formula; theory; remark; result
Er₃Si₅/Ga₂AsSb(001) metal-semiconductor junction; r2SCAN with HSE06 band edges; "this method failed a lab check: a barrier's change between two contacts on one III–V crystal; this method failed a lab check: a barrier's change between two nitrides or other such compounds on Si or Ge; 4f levels left out"; "barrier height Φ_Bn -0.185 eV; barrier height Φ_Bp 0.596 eV"
Pm-3m ScPt(110) on Fd-3m CoAl2O4(110); r2SCAN+rVV10 with HSE06 band edges; this method failed a lab check: a barrier's change between two metals on one substrate; "barrier height Φ_Bn 2.67 eV; barrier height Φ_Bp 2.41 eV"
film of Mo(110) on lithium niobate-type LiTaO₃(112̄0); r2SCAN+rVV10 with HSE06 band edges; -; barrier height Φ_Bn 1.11 eV
Fm-3m YH2(111) on P21 Te2O5(001); r2SCAN+rVV10 with HSE06 band edges; this method failed a lab check: a barrier's change between two metals on one substrate; "barrier height Φ_Bn 0.679 eV; barrier height Φ_Bp 2.66 eV"